With PBEsol, we obtain for Si: the Si(001) surface with 1 Al and 3 H added, structure 387e13 an E_rel (start = 0) of -0.98 eV.